hexagonal elemental ruthenium (#194), W_Ru-N_i pair, periodic simulation cell of 96 sites; RPBE on rescaled r2SCAN geometries (remark: not checked against measurements); E_bind for the most energetically favourable geometry found (positive if bound) 0.309 eV